Simulation summary

According to HSE06-D3(BJ)//r2SCAN+rVV10, the reaction C2H5* → C2H5(g) (desorption of a radical) at a surface As atom on otherwise clean AlAs(001)-c(4×4)β (a neighbouring As bears nothing, the dimer is the middle one of its block, 1.28 nm² cell) (remark: not checked against measurements) has a calculated desorption energy of 1.32 eV.